{"formula": "V5Si3 on GaSb(001)", "xc": "r²SCAN", "interface energy per unit area [J/m²]": 1.48}
{"formula": "RhO2/4H-SiC(0001) interface", "xc": "r²SCAN", "interface energy per unit area [J/m²]": -5.02}
{"formula": "Hf5Sn3 on Ga2AsP(110)", "xc": "r²SCAN", "interface energy per unit area [J/m²]": 0.00}
{"formula": "HfGa3/3C-SiC(110) interface", "xc": "r²SCAN", "interface energy per unit area [J/m²]": 2.17}
{"formula": "CuS2 on diamond(001)", "xc": "r²SCAN", "interface energy per unit area [J/m²]": 3.86}
{"formula": "Zr2Ni on SiGe(001)", "xc": "r²SCAN", "interface energy per unit area [J/m²]": -0.62}
{"formula": "V2C/GaN(000-1) interface", "xc": "r²SCAN", "interface energy per unit area [J/m²]": 1.19}
{"formula": "PtGe/diamond(111) interface", "xc": "r²SCAN", "interface energy per unit area [J/m²]": 3.99}
{"formula": "Pb on AlSb(001)", "xc": "r²SCAN", "interface energy per unit area [J/m²]": 0.45}
{"formula": "Ti3AlC2/ZnSe(110) interface", "xc": "r²SCAN", "interface energy per unit area [J/m²]": -1.10}
{"formula": "Hf2Ni/N-terminated diamond(001) interface", "xc": "r²SCAN", "interface energy per unit area [J/m²]": 1.54}
{"formula": "PdSn on Si(111)", "xc": "r²SCAN", "interface energy per unit area [J/m²]": 0.57}
{"formula": "GdB2/SiGe(001) interface", "xc": "r²SCAN", "interface energy per unit area [J/m²]": 0.70}
{"formula": "Ti2Cu3 on β-Ga2O3(001)", "xc": "r²SCAN", "interface energy per unit area [J/m²]": -2.93}
{"formula": "K/AlGaSb2(001) interface", "xc": "r²SCAN", "interface energy per unit area [J/m²]": -0.58}
{"formula": "YIn/CdTe(001) interface", "xc": "r²SCAN", "interface energy per unit area [J/m²]": -0.59}